Calculated properties

formula, symmetry, system, functional, result, experimental value
trigonal B1 K1 O2 Zr2, "P-3m1, #164", -, r2SCAN meta-GGA, density 5.03 g cm⁻³; energy relative to competing phases 138 meV per atom; cohesive energy of the solid 6.05 eV/atom; Fermi-level density of states 0.16 per eV per atom, -
Mn4Fe3CuAs4, P-42m, -, r2SCAN meta-GGA, density 7.10 g cm⁻³; energy relative to competing phases 40 meV per atom; cohesive energy of the solid 3.78 eV/atom; Fermi-level density of states 0.35 per eV per atom, -
kappa-phase Hf9W4S, -, -, r2SCAN meta-GGA, formation energy per atom -0.31 eV/atom, -
CH, P-3m1, -, r2SCAN meta-GGA, net magnetization 0.00 μ_B/atom, -
SnV2Br6, P-31c, -, r²SCAN+rVV10, weighted surface energy γ̄ (Wulff shape) 0.28 J m-2; relative area of the most exposed facet family in the Wulff construction 56 %; degree of flatness of the equilibrium particle shape 1; elongation of the equilibrium crystal shape 2.09; sphericity of the Wulff shape 0.88; ΔEf (5 nm particle) -1.007 eV/atom, -
trigonal Co1 Fe2, "P-3m1, #164", -, r2SCAN meta-GGA, net magnetization 2.40 μ_B/atom, -
Sr3V2O8, R-3m, -, HSE06 hybrid DFT, computed band gap 5.29 eV, "optical gap 3.85 eV (rhombohedral, fundamental absorption boundary, optical absorption)"
Ba8O(O2)7, P4/nmm, -, DD-RSH-CAM with spin-orbit coupling, computed difference between the lowest direct and fundamental band gaps (E_dir − Eg) in DD-RSH-CAM 0.34 eV, -
tetragonal Li1 O1 Rb1, "P4/nmm, #129", -, HSE06 hybrid DFT, computed minimum direct energy gap 1.77 eV; computed band gap with SOC 1.75 eV; density 3.52 g cm⁻³; energy relative to competing phases 32 meV per atom, -
triclinic Bi4 O7, "P-1, #2", -, G0W0@r²SCAN (with r²SCAN's spin-orbit coupling added), computed Eg^dir (G0W0+SOC) 2.50 eV; computed offset of the smallest direct gap above the band gap in G0W0 with SOC 0.15 eV, -
fergusonite HoTaO4, "C2/c, #15", -, r2SCAN meta-GGA, density 9.39 g cm⁻³; energy relative to competing phases -66 meV per atom, -
monoclinic As2 Ba4 Bi5, "P2/m, #10", (20-1) surface, r²SCAN+rVV10, work function φ 3.16 eV, -
Al2Te3, Cmc21, -, r2SCAN meta-GGA, formation energy per atom -0.54 eV/atom, "Al2Te3 (phase not stated): formation enthalpy -78 kcal/mol (298 K, combustion microbomb calorimetry)"
tetragonal Al1 Cs3 In2 Te6, "I4/mcm, #140", (110) surface, r²SCAN+rVV10, E_vac − E_VBM 3.21 eV, -
orthorhombic Cu1 Sc1, "Cmcm, #63", (100) surface, r2SCAN meta-GGA, work function φ 3.46 eV, -
Y2Th4SnSe12, Pm, -, r²SCAN+rVV10, surface V_Se formation energy 2.51 eV, -